1. NiBi2HfO6 (space group No. 146): PBEsol+U CBM effective mass 0.64 mₑ